Simulation summary

La2PtIn5Ga5 (I-4m2) | PET-OMat-S (machine-learned potential) | volume 24.5 Å^3/atom